one adsorbed bismuth atom at a step with a triangular microfacet (B type) on the (111) surface of copper by transition-state theory on r2SCAN+rVV10 (remark: this method missed its lab check on barriers; the prefactor is assumed, and may be tenfold off; only a scale, as the barrier is under 3 kT) -> step-edge exchange rate per path for adatom descent at 25 °C 1.4e+11 s⁻¹, step-edge exchange rate per path for adatom descent at 100 °C 2.1e+11 s⁻¹, step-edge exchange rate per path for adatom descent at 250 °C 3.3e+11 s⁻¹, step-edge exchange rate per path for adatom descent at 400 °C 4.2e+11 s⁻¹
single Bi adatom at a densely packed step edge of Rh(100) by transition-state theory on r2SCAN+rVV10 with PBEsol's prefactor (remark: this method missed its lab check on barriers; the program warned about an electronic state; the slab's magnetism may be an artefact; the prefactor is assumed, and may be tenfold off) -> step-edge exchange rate per path for adatom descent at 25 °C 4.7e-14 s⁻¹, step-edge exchange rate per path for adatom descent at 100 °C 6.6e-09 s⁻¹, step-edge exchange rate per path for adatom descent at 250 °C 0.0048 s⁻¹, step-edge exchange rate per path for adatom descent at 400 °C 8.5 s⁻¹
a single In adatom at an A step (with a square microfacet) of Au(111) by transition-state theory on RPBE with r2SCAN+rVV10's prefactor (remark: the same calculation in r2SCAN+rVV10 missed its lab check on barriers; the prefactor is assumed, and may be tenfold off) -> step-edge exchange rate per path for adatom descent at 25 °C 2e+10 s⁻¹, step-edge exchange rate per path for adatom descent at 100 °C 4.4e+10 s⁻¹